Q: What does PBEsol give for Mo2N3W (Cmc2_1, #36) (under biaxial strain of +1.5% in the (001) plane)?
A: The mean atomic volume is 10.1 Å3/atom.

Q: What does PET-OMAD-S (machine-learned potential) give for C2HfSi (Pmm2, #25)?
A: The mean atomic volume is 12.2 Å3/atom.

Q: What does PBE give for Cl6PdRb2 (Fm-3m, #225) (in the Cs2PdCl6 lattice) (remark: doubtful)?
A: The hole effective mass mh* harmonically averaged over directions is 2.447 mₑ.

Task: estimate the PBE+D3(BJ) result for Sn2Ge2SSe7 (Cm).
Answer: mean atomic volume 23.6 Å3/atom

Task: estimate the HSEsol result for ordered In0.5Ga0.5Sb (Cm, #8) (ordering with Cm symmetry, 54% of pairs unlike) (remark: doubtful: it includes the strain energy of another functional's geometry).
Answer: relative energy vs. P3m1 ordering -5.137 meV/atom

Task: estimate the revTPSS result for Nb5CN4 (R-3m) (at 6 GPa).
Answer: density of electronic states g(E) within roughly 0.2 eV on either side of the Fermi level 0.406 states/eV per atom

Task: estimate the rev-vdW-DF2 result for Sn4C3Ge (R3m).
Answer: mean atomic volume 19.0 Å3/atom

Q: What does PBEsol give for AlCo2Cu2 (Imm2, #44) (-1% strain applied along the [100] axis)?
A: The density of electronic states g(E) within roughly 0.2 eV on either side of the Fermi level is 0.650 states/eV per atom, the spin polarization around the Fermi energy is -40.82 %, the max. atomic spin moment ms is 1.585 μB and the energy relative to the unstrained structure is 0.659 meV/atom.

Task: estimate the PBE result for Hf2ZrSiO8 (Cm) (at 10 GPa).
Answer: mean atomic volume 11.5 Å3/atom

Task: estimate the revPBE+D3(BJ) result for BiKLi6O6 (R-3m, #166).
Answer: hole effective mass mh* harmonically averaged over directions 1.747 mₑ

Q: What does SevenNet-0 (machine-learned potential) give for cubic NaTaO3 (Pm-3m) (+3% biaxial strain in the (001) plane)?
A: The minimum optical phonon frequency ω_min at the Γ point (imaginary modes negative) is -210.6 cm^-1.

Task: estimate the HSE06@PBE result for a two-dimensional structure of ordered InTe0.25Se0.625S0.125 (+3% in-plane uniaxial strain perpendicular to the shortest lattice vector).
Answer: E_vac − E_VBM 6.14 eV